Computed values

Mo3Cr3Ga2 (space group Pmm2)
functional: r²SCAN
plasma frequency: 2.42 eV
Fermi-surface rms average of vF: 2.65 ×10⁵ m/s
ρ0 × λ: 24.2 ×10⁻¹⁶ Ω m²
ωp,min: 2.15 eV
plasma frequency along the direction where it is highest: 2.72 eV
ρλ product along the best axis: 18.9 ×10⁻¹⁶ Ω m²

plutonium tetraboride (PuB4) (space group P4/mbm)
functional: r²SCAN
Pu-6d N(EF) per eV per Pu atom: 0.12
Pu-5f N(EF) per eV per Pu atom: 1.23
B-2p N(EF) per eV per B atom: 0.029

Ca3Mg2Pt3 (space group P6_3/mcm)
functional: r²SCAN
reflectance at a wavelength of 450 nm: 48 %
reflectance at a wavelength of 550 nm: 55 %
reflectance at a wavelength of 633 nm: 62 %
reflectance at a wavelength of 650 nm: 63 %

Cu5Sn (space group C2/m)
functional: r²SCAN
real part of the dielectric constant at a wavelength of 633 nm: -8.4
ε2 at 633 nm: 10

TlFe2Cl8 (space group C2/m)
functional: HSE06
calculated direct gap Eg^dir: 1.14 eV
calculated band gap with SOC: 1.09 eV

Sr4Au5Ge3 (space group Cm)
functional: r²SCAN
resistivity–mean free path product along the worst axis: 130 ×10⁻¹⁶ Ω m²

SrAlOsO6 (space group P312)
functional: r²SCAN
abs(m_spin) on Os (SOC): 0.36 μ_B

magnesium hafnate (MgHfO3) (space group Pnma)
functional: r²SCAN
average electron effective mass: 1.20 m0

BaNi2Rh (space group R-3m)
functional: r²SCAN
5p-projected electron count per Ba site in the occupied bands: 6.0
mean energy of the filled barium 5p states measured from the Fermi level: -13.51 eV
3d-projected electron count per Ni site in the occupied bands: 8.9
mean energy of the filled nickel 3d states measured from the Fermi level: -1.73 eV
4d-projected electron count per Rh site in the occupied bands: 8.5
mean energy of the filled rhodium 4d states measured from the Fermi level: -2.49 eV

NiAlW2O8 (space group P1)
functional: r2SCAN+U
energy above the convex hull: 48 meV/atom
D_calc: 7.79 g/cc

YTa2Fe2 (space group I4/mmm)
functional: r²SCAN
maximum spin moment within an atomic sphere: 1.24 μ_B

Cr4Si2O7Cl2 (space group Pc)
functional: r2SCAN+U
energy above the convex hull: 53 meV/atom
D_calc: 3.47 g/cc

YRuB4 (space group Pbam)
functional: r²SCAN
stiffness coefficient c44: 174 GPa
stiffness coefficient c55: 182 GPa
stiffness coefficient c66: 225 GPa

VPtSi (space group P6_3/mmc)
functional: r²SCAN
maximum spin moment within an atomic sphere: 1.99 μ_B
mean spin-splitting energy over the uppermost 1 eV of the occupied bands: 0.074 eV
average spin splitting in the lowest 1 eV of unoccupied states: 0.12 eV
highest degree of spin polarisation of an electric current: 0.0 %
min E(other magnetic orders) − min E(altermagnetic orders): 45 meV per magnetic atom

HgCrSbCl6 (space group P312)
functional: r2SCAN+U+rVV10
⟨μ_spin(Cr)⟩ including induced moments: 3 μ_B

Mg2FeGa3 (space group Cmcm)
functional: r²SCAN
magnetic moment on the magnesium atom: -0.04 μ_B
magnetic moment on the iron atom: 2.44 μ_B

AcURu2 (space group R-3m)
functional: r²SCAN
calculated E_gap: 0.00 eV

Zr2ZnIn5 (space group Pbam)
functional: r²SCAN
imaginary part of the interband dielectric function at 3 eV: 14
imaginary part of the interband dielectric function at 5 eV: 13

Ca3Ni2 (space group R-3)
functional: r²SCAN
imaginary part of the interband dielectric function at 3 eV: 7.7
imaginary part of the interband dielectric function at 5 eV: 1.8

K4Zn2SnGe (space group Amm2)
functional: r²SCAN
average net Bader charge per K atom: 0.73 e
average net Bader charge per Zn atom: -0.24 e
average net Bader charge per Sn atom: -1.22 e
average net Bader charge per Ge atom: -1.23 e

Ag2HgGeSeS3 (space group Cm)
functional: r2SCAN shifted to the HSE06 gap
calculated absorption threshold measured from the band-gap energy: 0.06 eV
direct absorption onset at α = 10 μm⁻¹: 2.32 eV
absorption coefficient at 589 nm from direct transitions: 7.5 per μm
η_max of an ideal 0.5 μm thick solar cell (direct transitions only): 30.0 %

terlinguaite (Hg2OCl)
functional: HSE06
calculated direct gap Eg^dir: 2.89 eV
calculated band gap with SOC: 2.79 eV
calculated lowest direct bandgap including spin-orbit interaction: 2.90 eV

Y3PdAg2 (space group P4/mmm)
functional: r²SCAN
4d-projected electron count per Y site in the occupied bands: 2.1
mean energy of the filled yttrium 4d states measured from the Fermi level: -2.01 eV
4d-projected electron count per Pd site in the occupied bands: 9.3
mean energy of the filled palladium 4d states measured from the Fermi level: -3.31 eV
4d-projected electron count per Ag site in the occupied bands: 9.7
mean energy of the filled silver 4d states measured from the Fermi level: -5.26 eV

C12H12F6N4Si (space group P-1)
functional: r2SCAN with spin–orbit coupling
r2SCAN gap with SOC: 3.69 eV